Calculated properties

With LAK on r²SCAN geometries, we obtain for an H atom (neighbours In at 1.86 Å (which has 3 O); nearest O at 2.61 and 2.70 Å) at an O vacancy holding two H (charge 0; as two H on metals; the missing O was bonded to 3 In; nearest metals In at 1.8 Å, In at 2.2 Å, In at 2.3 Å, In at 3.1 Å and In at 3.3 Å) in non-crystalline In-Zn oxide of metal composition In:Zn = 5:1 (remark: such values missed their lab check, which had only other elements; a learned potential made the glass; includes a lasting rearrangement of the glass) a NQCC C_Q for ²H of 0.039 MHz and an asymmetry parameter η of the electric field gradient tensor of 0.26.

With r2SCAN meta-GGA, we obtain for an H atom (of a hydroxyl; nearest O at 1.060 and 1.42 Å; its O has Zn at 1.89 Å (which has 4 O), Zn at 1.94 Å (4 O), Zn at 2.05 Å (4 O)) at interstitial H (charge +1; as a hydroxyl; nearest metals Zn at 2.4 Å, Zn at 2.4 Å, Zn at 2.5 Å, Zn at 2.6 Å and In at 2.6 Å) in amorphous In-Zn oxide (In:Zn = 1:2) (remark: such values missed their lab check, which had only other elements; a learned potential made the glass) a NQCC C_Q for ²H of 0.092 MHz and an asymmetry parameter η of the electric field gradient tensor of 0.08.

With LAK on r²SCAN geometries, we obtain for an H atom (of a hydroxyl; nearest O at 0.989 and 1.80 Å; its O has Ga at 1.92 Å (which has 5 O), Ga at 1.95 Å (4 O)) at interstitial H (charge +1; as a hydroxyl; nearest metals Ga at 2.4 Å, Ga at 2.4 Å, Ga at 2.4 Å, Ga at 2.5 Å and Ga at 2.9 Å) in non-crystalline Ga-Zn oxide of metal composition Ga:Zn = 5:1 (remark: such values missed their lab check, which had only other elements; a learned potential made the glass) a NQCC C_Q for ²H of 0.215 MHz and an asymmetry parameter η of the electric field gradient tensor of 0.12.

Calculations on an H atom (neighbours Ga at 1.65 Å (which has 3 O), Zn at 1.95 Å (3 O); nearest O at 2.82 and 2.83 Å) at an O vacancy holding two H (charge +2; as one H on metal and a hydroxyl; the missing O was bonded to 1 Ga and 3 Zn; nearest metals Ga at 1.7 Å, Zn at 2.1 Å, Zn at 2.3 Å, Zn at 2.9 Å and Ga at 3.4 Å) in non-crystalline Ga-Zn oxide of metal composition Ga:Zn = 1:2 with LAK on r²SCAN geometries (remark: such values missed their lab check, which had only other elements; a learned potential made the glass) yield a NQCC C_Q for ²H of 0.063 MHz and an asymmetry parameter η of the electric field gradient tensor of 0.22.

With HSE06 on r²SCAN geometries, we obtain for an H atom (neighbours In at 1.77 Å (which has 4 O), In at 2.41 Å (3 O); nearest O at 2.43 and 2.69 Å) at an O vacancy with one H 2.8 Å away (charge -1; as H on metal; the missing O was bonded to 3 In; the metals nearest to the vacant site are In at 1.4 Å, Zn at 2.0 Å, Zn at 2.4 Å, In at 2.5 Å and Zn at 3.2 Å) in non-crystalline In-Zn oxide of metal composition In:Zn = 2:1 (remark: such values missed their lab check, which had only other elements; a learned potential made the glass; the structure isn't a minimum in HSE06; it may ionize in a larger cell; metals trap two of the electrons, and in HSE06 such forms are almost never as stable as charge +1) a NQCC C_Q for ²H of 0.049 MHz and an asymmetry parameter η of the electric field gradient tensor of 0.22.